Calculated properties

At the PBEsol, harmonic level, BO<sub>2</sub>Rb [Fd-3m, No. 227] shows a PBEsol frequency of the lowest zone-center optical mode (imaginary given as negative) of 146 cm-1, a highest zone-centre vibrational frequency in PBEsol neglecting LO–TO splitting of 991 cm-1, a PBEsol-calculated frequency of the lowest-lying cell-doubling phonon (negative for an unstable mode) of 83 cm-1, a PBEsol minimum phonon frequency ω<sub>min</sub> (negative if imaginary, otherwise set to 0) of 0 cm-1, an ω<sub>max</sub> (PBEsol phonons) of 1018 cm-1 and an average phonon frequency (PBEsol) of 426 cm-1.
According to r2SCAN, of the electrons alone, Pt<sub>2</sub>S<sub>3</sub>Tl [P-3m1, No. 164] has a refractive index n of 3.497.
At the r²SCAN level, NaCu4S4 [P-3m1] shows a transparency bandwidth above the lowest plasmon energy of 0.63 eV, a width of the spectral range with hyperbolic behavior of 0.67 eV, a C*<sub>ab</sub> of 13, a lightness L* of 50, an a* (redness/greenness) of -4 and a CIE 1976 colour parameter b* of -12.
According to r²SCAN, BiCuPdZr [F-43m, No. 216] has a formation energy of -0.17 eV atom⁻¹.
At the r2SCAN+rVV10 level, Ag<sub>2</sub>Bi<sub>5</sub>PbRb<sub>8</sub> [P1, No. 1] shows a formation energy of -0.39 eV atom⁻¹.
At the r²SCAN level, InLaO<sub>2</sub> [P-3m1, No. 164] shows a formation energy of -2.48 eV atom⁻¹.
At the r2SCAN+rVV10 level, CaSiTc [P4/nmm, No. 129] (remark: the magnetic order is undecided) shows a magnetic moment per atom of 0.00 μB per atom.
At the r²SCAN level, B<sub>3</sub>Mo<sub>2</sub> [P6<sub>3</sub>/mmc, No. 194] shows a formation energy of -0.17 eV atom⁻¹.